DFT results

## CdInS$_{2}$Cl (No. 10)
r²SCAN results
ΔH$_{f}$: -0.75 eV atom⁻¹